DFT results

formula & case & method & remark & result \\
\hline
ZrO₂:(Sc,Ta) in the polar Pca2₁ phase, on 6.25% and 6.25% of cation sites respectively & unstressed, disorder represented by a single Zr₂₈Sc₂Ta₂O₆₄ quasirandom cell & HSE06 & not checked against measurements & lattice constant a 5.258 Å; lattice constant b 5.041 Å; lattice constant c 5.071 Å \\
bare Ru(0001) & HfI4 adsorbed on a full inhibitor layer of 3-hexyne (bound by hexyne → C6H9* + ½ H2; 3.2 per nm²), 1.57 nm² cell & optB88-vdW//r²SCAN+rVV10 & not checked against measurements & molecular adsorption energy (negative if bound) -0.73 eV \\
an O vacancy near the interface of amorphous Hf0.5Zr0.5O2 on amorphous SiO2 & 1.2 Å into the amorphous Hf0.5Zr0.5O2 from interface 1, total charge +1, reaction: H in the O vacancy → the vacancy + H on a nearby anion & r²SCAN + transition-state theory with a kT/h prefactor & one path at one site in one model; not checked against measurements & log10 of the zero-point-corrected forward rate per second (at 125 °C) -25.4; log10 of the zero-point-corrected forward rate per second (at 400 °C) -9.5; log10 of the zero-point-corrected reverse rate per second (at 125 °C) 6.9; log10 of the zero-point-corrected reverse rate per second (at 400 °C) 9.6 \\
aqueous cleavage of the Si-Si bond of Si(BH3⁻)(SiH3)(OH)-SiH3 (a cluster model of silicon with boron) by F⁻ & 3 additional explicit water molecules, 1 M etchant, direct pathway without adduct formation & DLPNO-CCSD(T)/CBS//B3LYP-D4 plus ωB97M-V/SMD solvation & this method missed its lab check; the change with temperature is unreliable; continuum solvation is poor at so high a charge & log10 of the Eyring rate per bond in s⁻¹ (80 °C, 1 mol/L of etchant) -1.8 \\
amorphous InGaZnO₄ (a-InGaZnO₄) & O atom (bonded to 1 In, 1 Ga and 1 Zn at 1.84 to 2.09 Å), melt-quench model no. 2, without defects & LAK on r²SCAN geometries & such values missed their lab check; a learned potential made the glass & quadrupole coupling C_Q of ¹⁷O 3.53 MHz \\
α-germanium selenide & Sb on the Ge site, using elemental reference phases for the atomic chemical potentials & rev-vdW-DF2 with HSE06 band edges & not checked against measurements & formation energy with Fermi level in mid gap 0.50 eV; most stable charge with Fermi level in mid gap 1 e \\
cubic SiC (3C, F-43m) doped with 7.6×10²⁰ cm⁻³ Te (1.56% of the C sites) & periodic neutral impurities, r2SCAN lattice of the undoped host, spin-orbit coupling neglected & TASK on r²SCAN geometries & the same calculation in HSE06 missed its lab check & calculated change in the band gap on doping (between the host-like band edges) -0.193 eV \\
elementary step Al(Me-amd)Cl₂* → AlCl₂* + Me-amd* on the Al/Ir-terminated IrAl (110) facet & Me-amd: N,N'-dimethylacetamidinate & harmonic transition-state theory on rev-vdW-DF2 & this method missed its lab check on barriers; a lower minimum than the products' lies just after the saddle & log10 of the backward rate constant in s⁻¹ (300 °C, per site at unit coverages) 12.0 \\
non-crystalline Al₂SiO₅ & reaction Al-O + H2O → Al-OH + H-O of one molecule with one Al-O bond, unreacted host alone, one representative scissile bond (1.81 Å), target Al centre bound to 4 O, leaving-group O bound to 3 Al at 110° and 115° to the scissile bond & r²SCAN+rVV10 & a learned potential made the glass & Bader charge of the attacked Al 2.49 e; Bader charge of the leaving O -1.66 e \\
bare RuAl(110) & C atom (in C14H17Ru; bonded to H, 2 C and Ru; one of 4 alike) of reacted Ru(EtCp)2 (split into C14H17Ru (on Al and Ru) and H (on Ru)), coverage 1.00 per nm² & r²SCAN ΔSCF on r²SCAN+rVV10 geometries & not checked against measurements; other products may be lower & core-level C 1s binding-energy shift (relative to C bonded to H, 2 C and Ru in gaseous Ru(EtCp)2, 1.43, 1.43 and 2.18 Å from its heavy neighbours, after adding the adsorbate-free surface's work function) -0.96 eV; initial-state part of the C 1s shift (relative to C bonded to H, 2 C and Ru in gaseous Ru(EtCp)2, 1.43, 1.43 and 2.18 Å from its heavy neighbours, after adding the adsorbate-free surface's work function) 1.37 eV; final-state (screening) part of the C 1s shift (relative to C bonded to H, 2 C and Ru in gaseous Ru(EtCp)2, 1.43, 1.43 and 2.18 Å from its heavy neighbours, after adding the adsorbate-free surface's work function) -2.33 eV \\
gaseous Rh(O)H2⁺ & triplet, rearranged, cation of: dihydridooxorhodium & PBE0-D3(BJ)//ωB97X-D3(BJ) & - & electronic energy of the quintet relative to the triplet 0.49 eV \\
the aqueous cleavage of the Ge-H bond of Ge(GeH3)3-H (a cluster model of germanium) by F⁻ & 3 further explicit waters, etchant at 1 mol/L, direct path with no adduct & LC-ωPBE-D3(BJ)/SMD//B3LYP-D4 & this method missed its lab check; ωB97M-V's barriers for Ge and SiGe are far above those from measured etch rates & Gibbs energy barrier at 25 °C (largest rise from the reactants or any minimum reached first) 183.6 kJ/mol; log10 of the Eyring rate per bond in s⁻¹ (25 °C, 1 mol/L of etchant) -19.4 \\
clean TiN(100) & surface Ti atom (bonded to 5 N, and to F of the adsorbate; 0.1 Å below the adsorbate-free surface's top heavy atom; one of 4 alike) beside intact adsorbed SiF4, at a coverage of 0.86/nm² & r²SCAN+rVV10 & - & shortest bond length Ti-N 2.01 Å; longest bond length Ti-N 2.25 Å; bond length Ti-F (to the adsorbate) 2.31 Å \\
NiCl2(10-14) with one added NiCl2 unit & reaction Ni(py)2* + 2 Cl* → NiCl2(py)2(g) (py = pyridine) at the added Ni atom (originally bonded to 4 Cl), 1.44 nm² cell & rev-vdW-DF2//r²SCAN+rVV10 & not checked against measurements; a structure isn't fully relaxed; another spin state is close in energy & desorption energy of the etch product 1.74 eV \\
amorphous In-Ga oxide (In:Ga = 1:5) & nearest metal to an H on metal at an O vacancy holding one H (charge +1) & LAK ΔSCF on r²SCAN geometries & not checked against measurements; a learned potential made the glass; without the cell's charged background, about 0.2 eV higher per unit of positive charge; some sites include a lasting rearrangement of the glass & core-level Ga 2p binding-energy shift (relative to its element's mean in the defect-free film, mean over 6 sites where that is Ga) 0.14 eV; core-level Ga 2p binding-energy shift (relative to its element's mean in the defect-free film, lowest of 6 sites where that is Ga) -0.34 eV; core-level Ga 2p binding-energy shift (relative to its element's mean in the defect-free film, highest of 6 sites where that is Ga) 0.53 eV; core-level Ga 2p binding-energy shift (relative to its element's mean in the defect-free film, mean over the 3 sites where it's bonded to 3 O and 1 H) 0.06 eV; core-level Ga 2p binding-energy shift (relative to its element's mean in the defect-free film, mean over the 3 sites where it's bonded to 4 O and 1 H) 0.22 eV \\
HCl_ad → Cl_ad + H_ad on MoSi₂(112) (tetragonal, Si termination, preadsorbed O at 14.5 nm⁻²) & supercell area of 1.24 nm² & optB88-vdW//rev-vdW-DF2 & the same calculation in rev-vdW-DF2 missed its lab check on clean surfaces' barriers; the surface itself rearranges; the layer rearranges into a higher form than its reference, and a lower one may exist; the layer has a lower arrangement that the search missed; may include a further rebuilding of the surface & reverse activation barrier from the separately adsorbed products 2.06 eV \\